Computed values

r2SCAN-D4//ωB97X-D3(BJ) run on ligand-exchange pathway from TiBr4 + SiCl4 to TiBr3Cl + SiBrCl3 in the gas phase (remark: not checked against measurements) finished: activation enthalpy at 298 K (from separated reactants, singlet path) = 125.1 kJ/mol
ωB97M-V//PBE0-D3(BJ) run on the gas-phase reaction ZnCl(OiPr) → ZnCl(OH) + propene (remark: not checked against measurements) finished: activation enthalpy at 298 K (one step) = 249.4 kJ/mol, Gibbs energy of activation at 298 K and 1 bar (one step) = 245 kJ/mol, Gibbs energy of activation at 500 K and 1 bar (one step) = 242 kJ/mol, Gibbs energy of activation at 700 K and 1 bar (one step) = 238 kJ/mol
r2SCAN-D4//PBE0-D3(BJ) run on gas-phase reaction IrF6 + NH3 → IrF5(NH2) + HF (remark: not checked against measurements; the barrier from the reactants' complex may be much higher) finished: activation enthalpy at 298 K (one step, from separated reactants) = 122.4 kJ/mol
CCSD(T)//PBE0-D3(BJ) run on gas-phase reaction GaH2Et → GaH3 + C2H4 (remark: the same calculation in ωB97M-V missed its lab check) finished: activation enthalpy at 298 K (one step) = 134.9 kJ/mol
ωB97M(2)//PBE0-D3(BJ) run on gas-phase reaction WO2I2 + NH3 → WO2I(NH2) + HI (remark: not checked against measurements; the barrier from the reactants' complex may be much higher) finished: activation enthalpy at 298 K (one step, from separated reactants) = 78.7 kJ/mol
PW6B95-D3(BJ)//ωB97X-D3(BJ) run on the gas-phase silylation TaCl5 + SiH2Cl2 → Ta(SiHCl2)Cl4 + HCl (remark: not checked against measurements) finished: activation enthalpy at 298 K (from separated reactants, singlet path) = 140.5 kJ/mol
ωB97M(2)//PBE0-D3(BJ) run on gas-phase reaction Hf(CH3O)(MeCp)2(CH3) → Hf(cyclo[C(CH2)CHCHCHCH])(MeCp)(CH3) + CH3OH (remark: the same calculation in ωB97M-V missed its lab check on main-group barriers; the saddle lies below the separated products) finished: activation enthalpy at 298 K (one step) = 196.3 kJ/mol
ωB97M(2)//PBE0-D3(BJ) run on gas-phase reaction P(NEt2)3 → PH(NEt2)2 + EtN=CHMe (remark: not checked against measurements) finished: activation enthalpy at 298 K (one step) = 264.6 kJ/mol
PBE0-D3(BJ) run on gas-phase reaction Sc(OtBu)3 + H2O → Sc(OH)(OtBu)2 + tBuOH (remark: not checked against measurements; the saddle lies below the separated products; the reactants first form a complex; the barrier from the reactants' complex may be much higher) finished: activation enthalpy at 298 K (one step, from separated reactants) = -79.4 kJ/mol, activation entropy at 298 K and 1 bar (one step, from separated reactants) = -185 J/(mol K)
PBE0-D3(BJ) run on the gas-phase reaction InMe2(iPr) → InHMe2 + propene (remark: not checked against measurements) finished: activation enthalpy at 298 K (one step) = 144.3 kJ/mol, activation entropy at 298 K and 1 bar (one step) = -25 J/(mol K)
PBE0-D3(BJ)//ωB97X-D3(BJ) run on the gas-phase reaction Ru(EtCp)(dmpd) + Si(OH)(NH2)3 → Ru(OSi(NH2)3)(EtCp) + Hdmpd, second reactant: a molecular model of a silanol on nitride; surface modeled: silicon nitride; Hdmpd: 2,4-dimethyl-1,3-pentadiene, dmpd: 2,4-dimethylpentadienyl (remark: not checked against measurements; the saddle lies below the separated products; part of the path wasn't followed, so the barrier may be higher) finished: activation enthalpy at 298 K (from separated reactants, singlet path) = 68.7 kJ/mol
ωB97M-V//ωB97X-D3(BJ) run on gas-phase reaction Si(CH3)2(N(CH3)2)2 + cyclo[OSiH2OSiH2] → Si(CH3)2(N(CH3)2)(OSiH2OSiH2N(CH3)2), second reactant: a molecular model of a siloxane ring of two Si; surface modeled: silica (remark: not checked against measurements) finished: activation enthalpy at 298 K (from separated reactants, singlet path) = 2.4 kJ/mol
optB88-vdW//PBE0-D3(BJ) run on the gas-phase reaction Al(N(CH3)2)3 → AlH(N(CH3)2)2 + CH3NCH2 (remark: the same calculation in ωB97M-V missed its lab check on main-group barriers) finished: activation enthalpy at 298 K (one step) = 157.6 kJ/mol
r2SCAN-D4//PBE0-D3(BJ) run on gas-phase reaction Sn(iPr)(NMe2)3 + H2O → Sn(NMe2)3(OH) + C3H8 (remark: not checked against measurements; the barrier from the reactants' complex may be much higher) finished: activation enthalpy at 298 K (one step, from separated reactants) = 114.8 kJ/mol
ωB97M(2)//PBE0-D3(BJ) run on the gas-phase reaction Ni(EtCp)2 + NH3 → Ni(EtCp)(NH2) + EtCpH (remark: not checked against measurements; the barrier from the reactants' complex may be much higher) finished: activation enthalpy at 298 K (one step, from separated reactants) = 159.1 kJ/mol
r2SCAN-D4//ωB97X-D3(BJ) run on the gas-phase ligand exchange SiHCl3 + AlCl3 → SiCl4 + AlHCl2 (remark: not checked against measurements) finished: activation enthalpy at 298 K (from separated reactants, singlet path) = 75.0 kJ/mol
PBE0-D3(BJ)//ωB97X-D3(BJ) run on abstraction ZrF4(g) + CH3(g) → ZrF3(g) + CH3F(g) (remark: the same calculation in ωB97M-V missed its lab check on activation energies) finished: activation enthalpy at 298 K (from separated reactants, doublet path) = 184.6 kJ/mol
PBE0-D3(BJ)//ωB97X-D3(BJ) run on the gas-phase reaction MoOF4 + Si(OH)(OSiH3)3 → MoO(OH)F3 + SiF(OSiH3)3, second reactant: a molecular model of a lone silanol; surface modeled: silica (remark: not checked against measurements) finished: activation enthalpy at 298 K (from separated reactants, singlet path) = 13.7 kJ/mol
CCSD(T)//ωB97X-D3(BJ) run on ligand-exchange pathway from AlH(CH3)2 + SiH2Cl2 to Al(CH3)2Cl + SiH3Cl in the gas phase (remark: not checked against measurements) finished: activation enthalpy at 298 K (from separated reactants, singlet path) = -3.9 kJ/mol
PBE0-D3(BJ)//ωB97X-D3(BJ) run on ligand-exchange pathway from SiCl(CH3)3 + Si2H6 to SiHCl(CH3)2 + CH3SiH2SiH3 in the gas phase (remark: not checked against measurements) finished: activation enthalpy at 298 K (from separated reactants, singlet path) = 259.3 kJ/mol
ωB97M-V//PBE0-D3(BJ) run on gas-phase reaction ZrCl3(NiPr2) → ZrHCl3 + iPrN=CMe2 (remark: not checked against measurements; the saddle lies below the separated products) finished: activation enthalpy at 298 K (one step) = 163.2 kJ/mol, Gibbs energy of activation at 298 K and 1 bar (one step) = 164 kJ/mol, Gibbs energy of activation at 500 K and 1 bar (one step) = 163 kJ/mol, Gibbs energy of activation at 700 K and 1 bar (one step) = 162 kJ/mol
ωB97M-V//ωB97X-D3(BJ) run on ligand-exchange pathway from MoO2I2 + SiH2Cl2 to MoH(O)2I + SiHCl2I in the gas phase (remark: not checked against measurements) finished: activation enthalpy at 298 K (from separated reactants, singlet path) = 105.9 kJ/mol
CCSD(T)//PBE0-D3(BJ) run on gas-phase reaction SnMe3(nBu) → SnHMe3 + C4H8, C4H8: 1-butene (remark: not checked against measurements) finished: activation enthalpy at 298 K (one step) = 316.5 kJ/mol
PW6B95-D3(BJ)//ωB97X-D3(BJ) run on gas-phase reaction HfCpCl3 + cyclo[NHSiH2NHSiH2] → Hf(cyclo[NSiH2NHSiH2])Cl3 + CpH, second reactant: a molecular model of a silazane ring of two Si; surface modeled: silicon nitride (remark: not checked against measurements; a structure keeps a stray imaginary mode) finished: activation enthalpy at 298 K (from separated reactants, singlet path) = 111.5 kJ/mol
CCSD(T)//ωB97X-D3(BJ) run on gas-phase formation of RuO(NH2NH)F3 and HF from RuOF4 and N2H4 by protonolysis (remark: the same calculation in ωB97M-V missed its lab check on activation energies; its basis overbinds saddles with such heavy atoms, so the barrier is probably too low) finished: activation enthalpy at 298 K (from separated reactants, singlet path) = -77.0 kJ/mol
CCSD(T)//PBE0-D3(BJ) run on gas-phase reaction SiF4 + H2S → SiF3(SH) + HF (remark: not checked against measurements; the barrier from the reactants' complex may be much higher) finished: activation enthalpy at 298 K (one step, from separated reactants) = 184.9 kJ/mol
r2SCAN-D4//ωB97X-D3(BJ) run on abstraction RuCl4(g) + SiH3(g) → RuCl3(g) + SiH3Cl(g) (remark: the same calculation in ωB97M-V missed its lab check on activation energies; the saddle lies below the separated products; a ground state's spin is unsure) finished: activation enthalpy at 298 K (from separated reactants, quartet path) = -208.0 kJ/mol
r2SCAN-D4//ωB97X-D3(BJ) run on gas-phase reaction Ru(dmbd)(CO)2 + Si(NH2)4 → RuH(NHSi(NH2)3)(dmbd)(CO)2, second reactant: a molecular model of an amino group; surface modeled: silicon nitride; dmbd: 2,3-dimethylbutadiene (remark: not checked against measurements; part of the path wasn't followed, so the barrier may be higher) finished: activation enthalpy at 298 K (from separated reactants, singlet path) = 69.6 kJ/mol
ωB97M(2)//PBE0-D3(BJ) run on the gas-phase reaction B(NEt2)3 → B(NHEt)(NEt2)2 + C2H4 (remark: not checked against measurements) finished: activation enthalpy at 298 K (one step) = 294.6 kJ/mol
r2SCAN-D4//ωB97X-D3(BJ) run on gas-phase formation of SiCl3N(CH3)2 and H2 from SiHCl3 and HN(CH3)2 by protonolysis (remark: the same calculation in ωB97M-V missed its lab check on activation energies) finished: activation enthalpy at 298 K (from separated reactants, singlet path) = 105.3 kJ/mol
PW6B95-D3(BJ)//ωB97X-D3(BJ) run on gas-phase reaction Si(CH3)2(N(CH3)2)2 + Si(OCH3)(OSiH3)3 → Si(CH3)2(OCH3)(N(CH3)2) + Si(OSiH3)3(N(CH3)2), second reactant: a molecular model of a methoxy group; surface modeled: silica (remark: not checked against measurements; part of the path wasn't followed, so the barrier may be higher) finished: activation enthalpy at 298 K (from separated reactants, singlet path) = 59.0 kJ/mol
optB88-vdW//PBE0-D3(BJ) run on the gas-phase reaction Al(N(CH3)2)2(EtCp) → Al(cyclo[C(CHCH3)CHCHCHCH])(N(CH3)2) + HN(CH3)2 (remark: the same calculation in ωB97M-V missed its lab check on main-group barriers; the saddle lies below the separated products) finished: activation enthalpy at 298 K (one step) = 129.3 kJ/mol